Q: What does mBJ give for HfZrO4 in P21/m?
A: The theoretical energy gap is 5.5 eV.

Task: estimate the r²SCAN+SOC result for Mo₃RuCN in C2.
Answer: theoretical energy gap 0.0 eV

Task: estimate the LDA (VWN) result for Nb3MoS8 in R3m.
Answer: theoretical energy gap 0.0 eV

Task: estimate the DD-r²SCANH+SOC result for Cs₂Ag₂ZrS₄ in C222.
Answer: theoretical energy gap 3.9 eV

Q: What does DFT-HSE06 give for Al₃BAs₄ in Amm2 (using the Al₃BP₄ cell parameters)?
A: The theoretical energy gap is 1.3 eV.

Task: estimate the GLLB-SC result for SrB₂PtO₆ in R-3.
Answer: theoretical energy gap 3.7 eV

Task: estimate the WC result for CaHgBr₂ in R-3m.
Answer: theoretical energy gap 2.3 eV

Q: What does mBJ give for CdInAsS in R3m (using the CdInPS cell parameters)?
A: The theoretical energy gap is 1.3 eV.

Task: estimate the DFT-HSE06 result for BaAsSi in P-6m2.
Answer: theoretical energy gap 0.0 eV

Q: What does MS-B86bl give for TiMnTe₄ in P-3m1 (at 1.5 GPa)?
A: The theoretical energy gap is 0.0 eV.

Q: What does DD-RSH-CAM give for NaClF₂ in R-3m?
A: The theoretical energy gap is 7.7 eV.

Task: estimate the r²SCAN+rVV10 result for ZrNiAgAl in P-6m2.
Answer: theoretical energy gap 0.0 eV

Q: What does DFT-HSE06 give for BAl₄As₄Sb in Imm2?
A: The theoretical energy gap is 1.1 eV.

Q: What does DFT-HSE06 give for CsScSSe in R3m?
A: The theoretical energy gap is 2.4 eV.

Task: estimate the DFT (LDA) result for SrCaNCl in P-6m2.
Answer: theoretical energy gap 2.1 eV

Q: What does DFT-HSE06 give for ordered In₀.₇₅Al₀.₂₅Sb₀.₂₅As₀.₇₅ in Pmm2 (using the In₃AlSbP₃ cell parameters)?
A: The theoretical energy gap is 1.1 eV.

Task: estimate the DFT (LDA) result for Sc2NbAlC in P4/mmm.
Answer: theoretical energy gap 0.0 eV

Q: What does DFT-HSE06 give for ordered CaS₀.₅Te₀.₅ in P4/mmm?
A: The theoretical energy gap is 2.7 eV.

Q: What does rev-vdW-DF2 give for SbBPAs in Pmm2?
A: The theoretical energy gap is 0.0 eV.

Q: What does mBEEF give for MgCdZnS₃ in R3m?
A: The theoretical energy gap is 2.6 eV.

Q: What does DFT (LDA) give for Hf2N2Se in Immm?
A: The theoretical energy gap is 1.8 eV.

Q: What does DSH give for ordered Al₀.₅Ga₀.₅N in P4/nmm (periodic 4/4 multilayer)?
A: The theoretical energy gap is 3.5 eV.

Task: estimate the r²SCAN+D3(BJ) result for CsNaSe in P-6m2 (on the lattice of CsNaS).
Answer: theoretical energy gap 2.4 eV

Q: What does r²SCANh give for B₃N₂P in I-4m2?
A: The theoretical energy gap is 2.3 eV.